[DFT-r2SCAN] monoclinic HfO2, titanium–nitrogen defect pair (Ti_Hf–N_O): minimum energy found with respect to the nearest pair for charge -1 and defect–defect distance 4.6 Å = 0.17 eV, minimum energy found with respect to the nearest pair for charge -1 and defect–defect distance 4.92 Å = 0.16 eV